Computed values

At the a dielectric-dependent hybrid + SOC level, the interface of YLuO₃ with Sr₀.₅Pb₀.₅Zr₀.₅Ge₀.₅O₃, (001) orientation, at the in-plane lattice constant of YLuO₃ (remark: this method failed a lab check: barrier for electrons) shows a band offset CBM(Sr₀.₅Pb₀.₅Zr₀.₅Ge₀.₅O₃) − CBM(YLuO₃) of -1.932 eV. At the a dielectric-dependent hybrid + SOC level, the interface of β-Al₀.₂₅Ga₁.₇₅O₃ with β-Al₀.₂₅In₀.₂₅Ga₁.₅O₃, (001) orientation, at the in-plane lattice constant of β-Al₀.₂₅In₀.₂₅Ga₁.₅O₃ shows a band offset CBM(β-Al₀.₂₅In₀.₂₅Ga₁.₅O₃) − CBM(β-Al₀.₂₅Ga₁.₇₅O₃) of -0.156 eV, a calculated Eg(β-Al₀.₂₅Ga₁.₇₅O₃) of 5.055 eV and a calculated Eg(β-Al₀.₂₅In₀.₂₅Ga₁.₅O₃) of 4.929 eV. According to HSE06 + SOC, the interface of Si with Si₀.₁₂₅Ge₀.₈₄₃₇₅Sn₀.₀₃₁₂₅, (110) orientation, at the in-plane lattice constant of Si has a band offset CBM(Si₀.₁₂₅Ge₀.₈₄₃₇₅Sn₀.₀₃₁₂₅) − CBM(Si) of 0.018 eV. At the HSE06 + SOC level, the interface of In₀.₀₆₂₅Al₀.₉₃₇₅As with InP, (110) orientation, at the in-plane lattice constant of InP shows a band offset CBM(InP) − CBM(In₀.₀₆₂₅Al₀.₉₃₇₅As) of -0.520 eV, a band offset VBM(In₀.₀₆₂₅Al₀.₉₃₇₅As) − VBM(InP) of 0.107 eV, a calculated Eg(In₀.₀₆₂₅Al₀.₉₃₇₅As) of 1.797 eV and a calculated Eg(InP) of 1.384 eV. According to HSE06 + SOC, the interface of Hg₀.₅₆₂₅Zn₀.₄₃₇₅S with MgS, (110) orientation, at the in-plane lattice constant of ZnSe has a band offset CBM(MgS) − CBM(Hg₀.₅₆₂₅Zn₀.₄₃₇₅S) of 1.776 eV, a band offset VBM(Hg₀.₅₆₂₅Zn₀.₄₃₇₅S) − VBM(MgS) of 1.350 eV, a calculated Eg(Hg₀.₅₆₂₅Zn₀.₄₃₇₅S) of 1.413 eV and a calculated Eg(MgS) of 4.539 eV. At the a dielectric-dependent hybrid + SOC level, the interface of CaSnO₃ with SrHfO₃, (001) orientation, at the in-plane lattice constant of NdScO₃ (remark: this method failed a lab check: barrier for electrons) shows a band offset CBM(SrHfO₃) − CBM(CaSnO₃) of 1.894 eV. According to a dielectric-dependent hybrid + SOC, the interface of β-AlGaO₃ with β-Al₀.₂₅Ga₁.₇₅O₃, (010) orientation, at the in-plane lattice constant of β-Al₁.₅In₀.₂₅Ga₀.₂₅O₃ has a band offset CBM(β-Al₀.₂₅Ga₁.₇₅O₃) − CBM(β-AlGaO₃) of -0.877 eV, a calculated Eg(β-AlGaO₃) of 6.339 eV and a calculated Eg(β-Al₀.₂₅Ga₁.₇₅O₃) of 5.416 eV. At the HSE06 + SOC level, the interface of Si with Ge, (110) orientation, at the in-plane lattice constant of Ge shows a band offset CBM(Ge) − CBM(Si) of 0.447 eV, a band offset VBM(Si) − VBM(Ge) of -0.576 eV, a calculated Eg(Si) of 0.845 eV and a calculated Eg(Ge) of 0.716 eV. When the interface of Ge with Si is measured, the conduction band offset is 0.16 eV (Si's edge is the higher, average over several interfaces, amorphous or crystalline overlayers, photoemission). When the interface of Si with Ge is measured, the valence band offset is 0.39 eV (Ge's edge is the higher, (001) face, Ge deposited by CVD on (001) Si, probably not pseudomorphic, reverse-bias capacitance). At the HSE06 + SOC level, Si/Ge on Si0.25Ge0.75(001) shows a band offset CBM(Ge) − CBM(Si) of 0.727 eV, a band offset VBM(Si) − VBM(Ge) of -0.651 eV, a calculated Eg(Si) of 0.627 eV and a calculated Eg(Ge) of 0.704 eV. When the interface of Si with Ge is measured, the conduction band offset is 0.24 eV (in size, 298 K, n-Ge on p-Si heterojunction, capacitance-voltage) and the valence band offset is 0.22 eV (in size, 298 K, n-Ge on p-Si heterojunction, capacitance-voltage). At the HSE06 + SOC level, the interface of ZnSe with In₀.₄₃₇₅Ga₀.₅₆₂₅As₀.₃₁₂₅P₀.₆₈₇₅, (110) orientation, at the in-plane lattice constant of Ge (remark: this method failed a lab check: barrier for electrons) shows a band offset CBM(In₀.₄₃₇₅Ga₀.₅₆₂₅As₀.₃₁₂₅P₀.₆₈₇₅) − CBM(ZnSe) of -0.022 eV. At the HSE06 + SOC level, the interface of Hg₀.₂₅Zn₀.₇₅Se₀.₇₅Te₀.₂₅ with Zn₀.₂₅Cd₀.₇₅S₀.₄₃₇₅Se₀.₅₆₂₅, (001) orientation, at the in-plane lattice constant of InP shows a band offset CBM(Zn₀.₂₅Cd₀.₇₅S₀.₄₃₇₅Se₀.₅₆₂₅) − CBM(Hg₀.₂₅Zn₀.₇₅Se₀.₇₅Te₀.₂₅) of -0.106 eV, a band offset VBM(Hg₀.₂₅Zn₀.₇₅Se₀.₇₅Te₀.₂₅) − VBM(Zn₀.₂₅Cd₀.₇₅S₀.₄₃₇₅Se₀.₅₆₂₅) of 0.707 eV, a calculated Eg(Hg₀.₂₅Zn₀.₇₅Se₀.₇₅Te₀.₂₅) of 1.199 eV and a calculated Eg(Zn₀.₂₅Cd₀.₇₅S₀.₄₃₇₅Se₀.₅₆₂₅) of 1.800 eV. According to HSE06 + SOC, In0.0625Al0.9375N/Al0.4375Ga0.5625N on AlN(0001) has a band offset CBM(Al₀.₄₃₇₅Ga₀.₅₆₂₅N) − CBM(In₀.₀₆₂₅Al₀.₉₃₇₅N) of -0.425 eV, a calculated Eg(In₀.₀₆₂₅Al₀.₉₃₇₅N) of 4.974 eV and a calculated Eg(Al₀.₄₃₇₅Ga₀.₅₆₂₅N) of 4.265 eV. According to a dielectric-dependent hybrid + SOC, β-Al0.5In0.25Ga1.25O3/β-In0.25Ga1.75O3 on β-In0.25Ga1.75O3(−201) has a band offset CBM(β-In₀.₂₅Ga₁.₇₅O₃) − CBM(β-Al₀.₅In₀.₂₅Ga₁.₂₅O₃) of -0.317 eV, a calculated Eg(β-Al₀.₅In₀.₂₅Ga₁.₂₅O₃) of 5.014 eV and a calculated Eg(β-In₀.₂₅Ga₁.₇₅O₃) of 4.757 eV. According to HSE06 + SOC, the interface of AlAs₀.₉₃₇₅P₀.₀₆₂₅ with Al₀.₇₅Ga₀.₂₅As, (001) orientation, at the in-plane lattice constant of GaAs has a band offset CBM(Al₀.₇₅Ga₀.₂₅As) − CBM(AlAs₀.₉₃₇₅P₀.₀₆₂₅) of 0.157 eV, a band offset VBM(AlAs₀.₉₃₇₅P₀.₀₆₂₅) − VBM(Al₀.₇₅Ga₀.₂₅As) of -0.183 eV, a calculated Eg(AlAs₀.₉₃₇₅P₀.₀₆₂₅) of 1.987 eV and a calculated Eg(Al₀.₇₅Ga₀.₂₅As) of 1.961 eV. At the a dielectric-dependent hybrid + SOC level, β-Al1.25Ga0.75O3/β-Al0.75Ga1.25O3 on β-Al1.25Ga0.75O3(−201) shows a band offset CBM(β-Al₀.₇₅Ga₁.₂₅O₃) − CBM(β-Al₁.₂₅Ga₀.₇₅O₃) of -0.488 eV, a calculated Eg(β-Al₁.₂₅Ga₀.₇₅O₃) of 6.704 eV and a calculated Eg(β-Al₀.₇₅Ga₁.₂₅O₃) of 6.055 eV. At the HSE06 + SOC level, the interface of InSb with In₀.₉₃₇₅Al₀.₀₆₂₅As₀.₁₈₇₅Sb₀.₈₁₂₅, (001) orientation, at the in-plane lattice constant of InSb (remark: a layer has next to no gap) shows a band offset CBM(In₀.₉₃₇₅Al₀.₀₆₂₅As₀.₁₈₇₅Sb₀.₈₁₂₅) − CBM(InSb) of -0.172 eV, a band offset VBM(InSb) − VBM(In₀.₉₃₇₅Al₀.₀₆₂₅As₀.₁₈₇₅Sb₀.₈₁₂₅) of 0.025 eV, a calculated Eg(InSb) of 0.077 eV and a calculated Eg(In₀.₉₃₇₅Al₀.₀₆₂₅As₀.₁₈₇₅Sb₀.₈₁₂₅) of -0.070 eV. According to HSE06 + SOC, In0.9375Al0.0625As0.5625P0.4375/InP on InP(001) has a band offset CBM(InP) − CBM(In₀.₉₃₇₅Al₀.₀₆₂₅As₀.₅₆₂₅P₀.₄₃₇₅) of 0.178 eV, a band offset VBM(In₀.₉₃₇₅Al₀.₀₆₂₅As₀.₅₆₂₅P₀.₄₃₇₅) − VBM(InP) of 0.313 eV, a calculated Eg(In₀.₉₃₇₅Al₀.₀₆₂₅As₀.₅₆₂₅P₀.₄₃₇₅) of 0.893 eV and a calculated Eg(InP) of 1.384 eV. According to HSE06 + SOC, the interface of InSb with In₀.₉₃₇₅Ga₀.₀₆₂₅As₀.₁₂₅Sb₀.₈₇₅, (001) orientation, at the in-plane lattice constant of InAs₀.₁₂₅Sb₀.₈₇₅ (remark: a layer has next to no gap) has a band offset CBM(In₀.₉₃₇₅Ga₀.₀₆₂₅As₀.₁₂₅Sb₀.₈₇₅) − CBM(InSb) of -0.192 eV, a band offset VBM(InSb) − VBM(In₀.₉₃₇₅Ga₀.₀₆₂₅As₀.₁₂₅Sb₀.₈₇₅) of 0.052 eV, a calculated Eg(InSb) of 0.104 eV and a calculated Eg(In₀.₉₃₇₅Ga₀.₀₆₂₅As₀.₁₂₅Sb₀.₈₇₅) of -0.036 eV. At the HSE06 + SOC level, In0.4375Ga0.5625P/AlAs on AlP0.875Sb0.125(001) shows a band offset CBM(AlAs) − CBM(In₀.₄₃₇₅Ga₀.₅₆₂₅P) of -0.300 eV, a band offset VBM(In₀.₄₃₇₅Ga₀.₅₆₂₅P) − VBM(AlAs) of 0.068 eV, a calculated Eg(In₀.₄₃₇₅Ga₀.₅₆₂₅P) of 2.047 eV and a calculated Eg(AlAs) of 1.814 eV. At the HSE06 + SOC level, the interface of Zn₀.₉₃₇₅Cd₀.₀₆₂₅S₀.₆₈₇₅Te₀.₃₁₂₅ with Zn₀.₆₈₇₅Mg₀.₃₁₂₅Se, (110) orientation, at the in-plane lattice constant of GaAs shows a band offset CBM(Zn₀.₆₈₇₅Mg₀.₃₁₂₅Se) − CBM(Zn₀.₉₃₇₅Cd₀.₀₆₂₅S₀.₆₈₇₅Te₀.₃₁₂₅) of 0.110 eV, a band offset VBM(Zn₀.₉₃₇₅Cd₀.₀₆₂₅S₀.₆₈₇₅Te₀.₃₁₂₅) − VBM(Zn₀.₆₈₇₅Mg₀.₃₁₂₅Se) of 0.529 eV, a calculated Eg(Zn₀.₉₃₇₅Cd₀.₀₆₂₅S₀.₆₈₇₅Te₀.₃₁₂₅) of 1.957 eV and a calculated Eg(Zn₀.₆₈₇₅Mg₀.₃₁₂₅Se) of 2.597 eV. According to HSE06 + SOC, the interface of Hg₀.₅₆₂₅Mg₀.₄₃₇₅Te with CdSe₀.₁₂₅Te₀.₈₇₅, (001) orientation, at the in-plane lattice constant of CdTe has a band offset CBM(CdSe₀.₁₂₅Te₀.₈₇₅) − CBM(Hg₀.₅₆₂₅Mg₀.₄₃₇₅Te) of 0.145 eV, a band offset VBM(Hg₀.₅₆₂₅Mg₀.₄₃₇₅Te) − VBM(CdSe₀.₁₂₅Te₀.₈₇₅) of 0.029 eV, a calculated Eg(Hg₀.₅₆₂₅Mg₀.₄₃₇₅Te) of 0.968 eV and a calculated Eg(CdSe₀.₁₂₅Te₀.₈₇₅) of 1.141 eV. At the a dielectric-dependent hybrid + SOC level, the interface of β-Al₀.₇₅Ga₁.₂₅O₃ with β-Al₁.₅In₀.₂₅Ga₀.₂₅O₃, (2̄01) orientation, at the in-plane lattice constant of β-Ga₂O₃ shows a band offset CBM(β-Al₁.₅In₀.₂₅Ga₀.₂₅O₃) − CBM(β-Al₀.₇₅Ga₁.₂₅O₃) of 0.444 eV, a calculated Eg(β-Al₀.₇₅Ga₁.₂₅O₃) of 5.731 eV and a calculated Eg(β-Al₁.₅In₀.₂₅Ga₀.₂₅O₃) of 6.254 eV. According to a dielectric-dependent hybrid + SOC, the interface of PbTiO₃ with KTa₀.₂₅Nb₀.₇₅O₃, (001) orientation, at the in-plane lattice constant of PrScO₃ (remark: this method failed a lab check: barrier for electrons) has a band offset CBM(KTa₀.₂₅Nb₀.₇₅O₃) − CBM(PbTiO₃) of -0.324 eV. At the HSE06 + SOC level, the interface of In₀.₄₃₇₅Ga₀.₅₆₂₅P with AlAs₀.₈₁₂₅P₀.₁₈₇₅, (001) orientation, at the in-plane lattice constant of GaAs shows a band offset CBM(AlAs₀.₈₁₂₅P₀.₁₈₇₅) − CBM(In₀.₄₃₇₅Ga₀.₅₆₂₅P) of -0.154 eV, a band offset VBM(In₀.₄₃₇₅Ga₀.₅₆₂₅P) − VBM(AlAs₀.₈₁₂₅P₀.₁₈₇₅) of 0.159 eV, a calculated Eg(In₀.₄₃₇₅Ga₀.₅₆₂₅P) of 1.955 eV and a calculated Eg(AlAs₀.₈₁₂₅P₀.₁₈₇₅) of 1.959 eV. According to HSE06 + SOC, the interface of AlAs₀.₀₆₂₅P₀.₉₃₇₅ with Al₀.₈₁₂₅Ga₀.₁₈₇₅P, (001) orientation, at the in-plane lattice constant of AlP₀.₈₇₅Sb₀.₁₂₅ has a band offset CBM(Al₀.₈₁₂₅Ga₀.₁₈₇₅P) − CBM(AlAs₀.₀₆₂₅P₀.₉₃₇₅) of 0.077 eV, a band offset VBM(AlAs₀.₀₆₂₅P₀.₉₃₇₅) − VBM(Al₀.₈₁₂₅Ga₀.₁₈₇₅P) of -0.077 eV, a calculated Eg(AlAs₀.₀₆₂₅P₀.₉₃₇₅) of 2.060 eV and a calculated Eg(Al₀.₈₁₂₅Ga₀.₁₈₇₅P) of 2.060 eV. According to a dielectric-dependent hybrid + SOC, SrZrO3/BaSnO3 on BaSnO3(001) (remark: this method failed a lab check: barrier for electrons) has a band offset CBM(BaSnO₃) − CBM(SrZrO₃) of -2.890 eV. According to HSE06 + SOC, the interface of Cd₀.₉₃₇₅Mg₀.₀₆₂₅S with MgS₀.₂₅Se₀.₅₆₂₅Te₀.₁₈₇₅, (001) orientation, at the in-plane lattice constant of Cd₀.₁₂₅Mg₀.₈₇₅Se has a band offset CBM(MgS₀.₂₅Se₀.₅₆₂₅Te₀.₁₈₇₅) − CBM(Cd₀.₉₃₇₅Mg₀.₀₆₂₅S) of 1.128 eV, a band offset VBM(Cd₀.₉₃₇₅Mg₀.₀₆₂₅S) − VBM(MgS₀.₂₅Se₀.₅₆₂₅Te₀.₁₈₇₅) of -0.251 eV, a calculated Eg(Cd₀.₉₃₇₅Mg₀.₀₆₂₅S) of 2.134 eV and a calculated Eg(MgS₀.₂₅Se₀.₅₆₂₅Te₀.₁₈₇₅) of 3.011 eV. At the HSE06 + SOC level, the interface of InAs₀.₀₆₂₅P₀.₉₃₇₅ with AlAs₀.₃₇₅Sb₀.₆₂₅, (001) orientation, at the in-plane lattice constant of GaSb shows a band offset CBM(AlAs₀.₃₇₅Sb₀.₆₂₅) − CBM(InAs₀.₀₆₂₅P₀.₉₃₇₅) of 0.705 eV, a band offset VBM(InAs₀.₀₆₂₅P₀.₉₃₇₅) − VBM(AlAs₀.₃₇₅Sb₀.₆₂₅) of -0.279 eV, a calculated Eg(InAs₀.₀₆₂₅P₀.₉₃₇₅) of 0.901 eV and a calculated Eg(AlAs₀.₃₇₅Sb₀.₆₂₅) of 1.326 eV. According to HSE06 + SOC, the interface of AlP with Al₀.₅Ga₀.₅As₀.₅P₀.₅, (001) orientation, at the in-plane lattice constant of GaP has a band offset CBM(Al₀.₅Ga₀.₅As₀.₅P₀.₅) − CBM(AlP) of 0.336 eV, a band offset VBM(AlP) − VBM(Al₀.₅Ga₀.₅As₀.₅P₀.₅) of -0.698 eV, a calculated Eg(AlP) of 2.204 eV and a calculated Eg(Al₀.₅Ga₀.₅As₀.₅P₀.₅) of 1.843 eV. At the HSE06 + SOC level, Si0.65625Ge0.34375/Si0.78125Ge0.15625Sn0.0625 on Si0.5Ge0.5(001) shows a band offset CBM(Si₀.₇₈₁₂₅Ge₀.₁₅₆₂₅Sn₀.₀₆₂₅) − CBM(Si₀.₆₅₆₂₅Ge₀.₃₄₃₇₅) of -0.022 eV, a band offset VBM(Si₀.₆₅₆₂₅Ge₀.₃₄₃₇₅) − VBM(Si₀.₇₈₁₂₅Ge₀.₁₅₆₂₅Sn₀.₀₆₂₅) of 0.021 eV, a calculated Eg(Si₀.₆₅₆₂₅Ge₀.₃₄₃₇₅) of 0.916 eV and a calculated Eg(Si₀.₇₈₁₂₅Ge₀.₁₅₆₂₅Sn₀.₀₆₂₅) of 0.915 eV. At the a dielectric-dependent hybrid + SOC level, the interface of LaInO₃ with LaYO₃, (001) orientation, at the in-plane lattice constant of LaYO₃ (remark: this method failed a lab check: barrier for electrons) shows a band offset CBM(LaYO₃) − CBM(LaInO₃) of 2.100 eV. According to HSE06 + SOC, the interface of ZnSe with ZnSe₀.₈₁₂₅Te₀.₁₈₇₅, (001) orientation, at the in-plane lattice constant of GaAs has a band offset CBM(ZnSe₀.₈₁₂₅Te₀.₁₈₇₅) − CBM(ZnSe) of 0.071 eV, a band offset VBM(ZnSe) − VBM(ZnSe₀.₈₁₂₅Te₀.₁₈₇₅) of -0.383 eV, a calculated Eg(ZnSe) of 2.318 eV and a calculated Eg(ZnSe₀.₈₁₂₅Te₀.₁₈₇₅) of 2.006 eV.